compound	space group	case	functional	remark	result
KLaSn2O6	Amm2	biaxial ε∥ = -1%, (010) plane	DFT-PBE	-	lattice constant a 8.184 Å; lattice constant b 5.836 Å; lattice constant c 5.737 Å; density 6.198 g/cm³; mean distance to the nearest neighbour 2.197 Å; shortest distance from K to its first shell of neighbours 2.868 Å
La4TeS3O4	Cm	biaxial ε∥ = +1%, (100) plane	PET-MAD-S 1.6 (machine-learned potential)	-	volume 20.7 Å³/atom
SiS2	P2_1/c	+1.5% biaxial strain parallel to (100), zero out-of-plane strain	PBE+D3(BJ)	-	energy relative to the unstrained cell 1.997 meV/atom; mean in-plane stress, positive in tension 0.911 GPa
W3MoS2Se6	Pm	+3% uniaxial strain along [010]	GFN1-xTB (tight binding)	-	energy relative to the unstrained cell 8.043 meV/atom; uniaxial stress, positive in tension 4.482 GPa
Na5LiSe6	P-62m	at a pressure of 3 GPa	DFT-PBEsol	doubtful: the k-mesh, or the interpolation on it, may be too coarse	density of states within about 0.4 eV of the Fermi level 0.306 states/eV per atom
ordered Zr0.5Ti0.5N	R-3m	constrained to the ZrMoN2 lattice	DFT-PBE	-	density of states within about 0.2 eV of the Fermi level 0.415 states/eV per atom; mean Fermi velocity 6.307 10⁵ m/s
Ti4MoCN4	R3m	-	PW91	-	formation energy -1.60 eV/atom
PbSrZr2O6	Fm-3m	-	DFT (LDA)	-	formation energy -3.22 eV/atom